Crystal & Space group & Case & Theory & Strain-induced change in total energy [meV/atom] & Half-trace of the in-plane stress tensor (compression negative) [GPa] \\
\hline
Zr2TiSiO8 & I-4m2 & -2% biaxial strain in the (001) plane & rigid-ion Morse (force field) & 15.49 & -11.01 \\
2H-SiC & P63mc & +1.5% biaxial strain in the (10-10) plane, other dimensions held & CHGNet 0.3.0 (machine-learned potential) & 6.410 & 5.963 \\
θ-tantalum nitride & P$\bar{6}$m2 & +1.5% biaxial strain in the (0001) plane & SevenNet-0 (machine-learned potential) & 8.542 & 8.186 \\
CoNi$_2$Si$_6$ & Immm & -0.5% biaxial strain in the (001) plane & MACE-MPA-0 (machine-learned potential) & 0.602 & -1.479 \\